r2SCAN+rVV10 run on L12 NbRh3 finished: net magnetization = 0.0 μB/atom
r2SCAN run on RePt2Au2 (P-3m1, #164) finished: net magnetization = 0.0 μB/atom
r2SCAN run on LaNi4Ag (F-43m, #216) finished: net magnetization = 0.2 μB/atom
PBE run on half-Heusler lanthanum platinum bismuthide (F-43m, #216) finished: net magnetization = 0.0 μB/atom
HSE06 run on zinc-blende BeSe (F-43m) finished: net magnetization = 0.0 μB/atom
r2SCAN+rVV10 run on KNaThP2 (P-3m1) finished: net magnetization = 0.0 μB/atom
r2SCAN run on SnSi37 (R3, #146) finished: net magnetization = 0.0 μB/atom
r2SCAN run on Mg3As2 (R32) finished: net magnetization = 0.0 μB/atom
r2SCAN+rVV10 run on TaNbW2S8 (Pmm2, #25) finished: net magnetization = 0.0 μB/atom
r2SCAN+rVV10 run on ThPSe (P4/nmm, #129) finished: net magnetization = 0.0 μB/atom
r2SCAN run on Pd4Hg (I4/m) (remark: the magnetic order is undecided) finished: net magnetization = 0.1 μB/atom
r2SCAN run on LuCuO2 (R-3m) finished: net magnetization = 0.0 μB/atom
r2SCAN run on RbKBi2O6 (C2) finished: net magnetization = 0.0 μB/atom
r2SCAN run on KScCl2F2 (P4/mmm, #123) finished: net magnetization = 0.0 μB/atom
r2SCAN+rVV10 run on CoAsS (Pmn21) finished: net magnetization = 0.0 μB/atom
r2SCAN run on CaLaNi4 (P6_3mc, #186) finished: net magnetization = 0.0 μB/atom
r2SCAN run on TbNiBN (P4/nmm, #129) (remark: 4f moments left out) finished: net magnetization = 0.0 μB/atom
r2SCAN+rVV10 run on thallium monofluoride (Pbcm, #57) finished: net magnetization = 0.0 μB/atom
r2SCAN+rVV10 run on scandium oxide hydroxide (Cmc2_1, #36) finished: net magnetization = 0.0 μB/atom
r2SCAN run on Ti2Ge3Se (Cmcm, #63) finished: net magnetization = 0.0 μB/atom
r2SCAN run on Mg3BeAl8O16 (P63mc) finished: net magnetization = 0.0 μB/atom
r2SCAN run on NaAcSiSe4 (Ama2, #40) finished: net magnetization = 0.0 μB/atom
HSE06 run on La16Cu15HgO15S16F (I-4, #82) finished: net magnetization = 0.0 μB/atom
r2SCAN+rVV10 run on MgAl2Se4 (I-4) finished: net magnetization = 0.0 μB/atom
r2SCAN+U run on SrMnO3 (Pm-3m) finished: net magnetization = 0.0 μB/atom
r2SCAN run on lanthanum rhodium oxide (R-3c, #167) finished: net magnetization = 0.0 μB/atom
r2SCAN run on Rh4As2P3Te3 (R3) finished: net magnetization = 0.0 μB/atom
HSE06+D3 run on wurtzite aluminium arsenide finished: net magnetization = 0.0 μB/atom
r2SCAN run on K2NaMgH5 (P4/nmm, #129) finished: net magnetization = 0.0 μB/atom
r2SCAN run on Ba2ZnO2Cl2 (I4/mmm, #139) finished: net magnetization = 0.0 μB/atom
r2SCAN run on MgRh6As4 (P-6m2, #187) finished: net magnetization = 0.0 μB/atom
r2SCAN run on TbNiCd (Cmcm) (remark: 4f moments left out) finished: net magnetization = 0.0 μB/atom